Calculated properties

Crystal, Space group, Theory, Calculated band gap E_g [eV]
BaF6Mn, "R-3m, rhombohedral", HSE06 hybrid DFT, 5.29
CoTiTe2, Cmce, HSE06 hybrid DFT, 0.00
Ce4PaO10, I4/mmm, HSE06 hybrid DFT, 0.00
Br2Cl6Hf, "C2/c, monoclinic", HSE06 hybrid DFT, 3.51
AgW(PO4)2, C2/m, HSE06 hybrid DFT, 1.72
CeVO4F, C2/m, HSE06 hybrid DFT, 2.98
Rh2Si, Pnma, r2SCAN meta-GGA, 0.00
Co2FePdSe6, "R3, rhombohedral", HSE06 hybrid DFT, 0.00